{"compound": "amorphous SiO2 with a surface OH density of 4.1 nm⁻²", "system": "band of the antisymmetric Hf-Cl stretch of Cl bonded to Hf (one mode per cell) at the reacting site before the step O-H* + O-HfCl3* → (O)2HfCl2* + HCl (earlier: HfCl4 binds at O-H and loses Cl as HCl), simulation cell of 1.5 nm²", "method": "r²SCAN+rVV10", "remark": "one small patch, and a learned potential made the glass; less sure, as it couples to atoms that were held", "share of the assigned vibration in the band [%]": 80}
{"compound": "(-111) facet of monoclinic HfO2 hydroxylated to 2.3 terminal and 2.3 bridging OH sites per nm²", "system": "band of the torsion of OH bonded to Hf (mixed with the motion of the slab's own bonds; one mode per cell) at the reacting site before the step O-H* + WF6 → O-WF5* + HF, simulation cell of 1.3 nm²", "method": "r²SCAN+rVV10", "remark": "less sure, as it couples to atoms that were held", "share of the assigned vibration in the band [%]": 63}
{"compound": "β-Si3N4(0001) with 6.0 NH2/nm² and 6.0 NH/nm²", "system": "band of the twist of NH2 bonded to two Si (mixed with the Mo-N stretch of N bonded to Mo and Si; one mode per cell) at the reacting site before the step N-MoCl4* + NH3 → N-MoCl3(NH2)* + HCl (earlier: MoCl5 binds at N-H and loses Cl as HCl; one surface proton had also moved), simulation cell of 1.5 nm²", "method": "r²SCAN+rVV10", "share of the assigned vibration in the band [%]": 49}
{"compound": "otherwise hydrogen-saturated 2×1 silicon (001) surface", "system": "band of the Si-Cl stretch of Cl bonded to Si (the lower in wavenumber of 2 such; 2 modes per cell) at the reacting site after the step SiH2Cl2(g) → SiH2Cl* + Cl* (at the two atoms of one dimer (bare Si and bare C)), simulation cell of 2.4 nm²", "method": "r²SCAN+rVV10", "remark": "the product may have lower forms; less sure, as it couples to atoms that were held", "share of the assigned vibration in the band [%]": 63}
{"compound": "hydroxyl-terminated α-Al2O3(0001) (15.3 μ-OH/nm²)", "system": "band of the rock of CH3 bonded to Si (mixed with the bend of OH bonded to two Al; the highest in wavenumber of 3 such; 4 modes per cell) at the reacting site after the step O-H* + SiMe3(NMe2) → O-SiMe3* + HNMe2, simulation cell of 1.4 nm²", "method": "r²SCAN+rVV10", "remark": "the product may have lower forms", "share of the assigned vibration in the band [%]": 57}
{"compound": "clean Cu(111) surface", "system": "band of the bend of NH bonded to C and two Cu (the 2nd highest in wavenumber of 4 such; one mode per cell) at the reacting site after the step aniline → NHPh* + H* (aniline dissociates at a bond to H), simulation cell of 0.9 nm²", "method": "r²SCAN+rVV10", "remark": "the product may have lower forms", "share of the assigned vibration in the band [%]": 45}